compound, space group, theory, bulk modulus [GPa], measured
In2GaAlSb4, #8, PET-MAD-S 1.6+D3(BJ) (machine-learned potential), 47, -
L12 Ni3Ge, #221, PBE, 189, -
WMoTe4, #51, rVV10, 40, -
rock-salt zirconium mononitride, -, r²SCAN, 264, bulk modulus = 248 GPa